Calculations on the band of the symmetric C-H stretch of CH2 bonded to C and O (the lower in wavenumber of 2 such; one mode per cell) at the reacting site after the step O-HfCl3* + glycol → O-HfCl2(OCH2CH2OH)* + HCl (earlier: HfCl4 binds at O-H and loses Cl as HCl) on alpha-cristobalite SiO₂ (101) surface carrying 4.9 × 10¹⁴ single silanols/cm² (1.6 nm² supercell) with r²SCAN+rVV10 (remark: such values missed their lab check in r2SCAN+rVV10; the product may have lower forms) yield a band position (harmonic approximation) of 2994 cm⁻¹, an anharmonic frequency (Morse estimate) of 2863 cm⁻¹ and a harmonic wavenumber after deuteration (H → D) of 2178 cm⁻¹.